Simulation summary

* Co [No. 194], (0001) cleavage with H occupying interstitial sites on the fracture plane, H areal density 4.78 nm⁻², i.e. 1 per 4 in-plane primitive cells, uncharged cell, interlayer spacing 1.98 Å at the cut: DFT (PBEsol) largest local moment μ_max for a cleavage gap opened by 0.25 Å without relaxation 1.74 μB, largest local moment μ_max for a cleavage gap opened by 0.45 Å without relaxation 1.76 μB, largest local moment μ_max for a cleavage gap opened by 0.52 Å without relaxation 1.77 μB, largest local moment μ_max for a cleavage gap opened by 0.65 Å without relaxation 1.78 μB, largest local moment μ_max for a cleavage gap opened by 0.9 Å without relaxation 1.79 μB, largest local moment μ_max for a cleavage gap opened by 1.4 Å without relaxation 1.80 μB
* Rh [No. 225], isolated [110] wire in vacuum, 0.96 nm in diameter,, 14 atoms per unit cell: PBEsol on rescaled r²SCAN geometries (remark: functionals differ widely on its moments) maximum atomic magnetic moment 0.30 μB, minimum atomic magnetic moment m_min (negative when opposite to the largest moment) 0.03 μB, net magnetic moment per 14-atom cell (sum of atomic moments) 2.80 μB